Computed values

Task: estimate the r2SCAN result for a neutral P-on-As antisite (site 3 of 3) in Ga4Al2P3As3 (P3m1) (36-atom cell).
Answer: average nearest-neighbor outward relaxation at the defect site -0.064 Å and maximum displacement of a host atom from its unrelaxed position 0.070 Å

Task: estimate the PBE result for NiFe (Cmmm).
Answer: a 3.583 Å, unit-cell parameter b 10.74 Å, lattice parameter c 3.538 Å, theoretical density 8.381 g/cc, mean distance to the closest neighbouring atom 2.509 Å and minimum nearest-neighbour distance 2.501 Å
In the lab, NiFe (tetrataenite, P4/mmm) shows a density of 8.28 g/cm³.

Q: What does r2SCAN give for neutral interstitial argon in Cu2Th (P6/mmm, No. 191) (36-atom cell)?
A: The density of states N(E) averaged over approximately E_F ± 0.4 eV is 0.660 states/eV per atom.

Task: estimate the r²SCAN+rVV10 result for a 2D sheet of GeSb2SeTe3 (R3m, No. 160) (1 layer) (remark: doubtful).
Answer: electron affinity 4.07 eV

Task: estimate the MACE-MPA-0 (machine-learned potential) result for NiAgBaP2 (I-4m2, No. 119) (remark: doubtful: it relaxed to a cell whose proportions differ from the given one's by over 8%; without LO-TO splitting).
Answer: highest-frequency Γ mode without LO–TO splitting 294 cm^-1

Q: What does r2SCAN give for a sheet of SnGeRhVTe6?
A: The maximum local spin moment is 1.896 μB.

Q: What does PBEsol give for the (10-10) face of aluminum nitride (AlN) (5.4 Å film)?
A: The electron affinity is 3.18 eV.
As measured, AlN (P63mc) has an electron affinity of 1.9 eV.

Task: estimate the AM05 result for a neutral vacant titanium site (next to 3 C and 3 N) in Ti2CN (R-3m, No. 166) (32-atom cell, from the pure elements) (remark: doubtful: it includes the strain energy of another functional's geometry).
Answer: energy of formation 6.50 eV

Q: What does rigid-ion Morse (force field) give for the (110) surface of NiO (Fm-3m) (7.4 Å film) (remark: not the ground state)?
A: The surface energy γ is 2.07 J/m^2.

Task: estimate the PBE result for the (100) face of AlInP2 (Pmn21, No. 31) (8.0 Å film) (remark: doubtful: it includes the strain energy of another functional's geometry).
Answer: surface energy γ 0.61 J/m^2

Q: What does PBEsol give for the (110) face of NiFe2Ru (P4/mmm, No. 123) (8.4 Å film) (remark: doubtful: the cells may differ in a second way, such as a distortion that only some of them made, so their differences needn't come from the stated change)?
A: The surface energy γ is 2.28 J/m^2.

Q: What does PBEsol give for a neutral zirconium-on-hafnium antisite in NbZrHf2O8 (Amm2, No. 38) (24-atom cell) (remark: doubtful)?
A: The density of states N(E) averaged over approximately E_F ± 0.4 eV is 0.304 states/eV per atom.

Task: estimate the PBE result for the (001) face of VTa2C3 (Immm, No. 71) (18.6 Å film).
Answer: surface energy γ 3.45 J/m^2

Task: estimate the PBEsol result for Bi substituting for Te in Hg3Te2Br2 (I213) (1 in 8).
Answer: calculated E_LUMO − E_HOMO 0.000 eV

Task: estimate the r2SCAN result for a neutral vacant chlorine site (next to 1 Ti) in TiCs4GeCl12 (R-3m, No. 166) (36-atom cell) (remark: doubtful: the moment doesn't fit the electron count, so bands are partly filled on this k-mesh).
Answer: cell spin magnetic moment 0.604 μB and maximum local spin moment 0.528 μB

Task: estimate the PBEsol result for the (010) face of baddeleyite-type hafnia (5.2 Å film).
Answer: mean distance to the closest neighbouring atom 1.977 Å, extent of the slab's atomic coordinates along the surface normal 4.152 Å and minimum nearest-neighbour distance 1.927 Å